{"compound": "diamond cubic Si", "system": "interstitial O neighboring a substitutional In atom (O(i)–In(Si)), charge 0, spin 1/2, about Cs symmetry, nucleus: Si with 3 Si at 2.32 to 2.35 Å and 1 In at 2.53 Å, 3.79 Å from the atom with the most spin", "method": "r²SCAN on HSE06 geometries", "remark": "the isotropic part lacks core polarization", "²⁹Si isotropic hyperfine coupling constant [MHz]": -51.1, "anisotropic part b of the silicon-29 hyperfine interaction (where A∥ = a + 2b) [MHz]": -15.6}